When ordered Hg<sub>0.2</sub>Zn<sub>0.5</sub>Cd<sub>0.3</sub>S<sub>0.2</sub>Te<sub>0.8</sub> (space group P1) is calculated with DFT (PBEsol), the energy of formation is -0.4 eV/atom.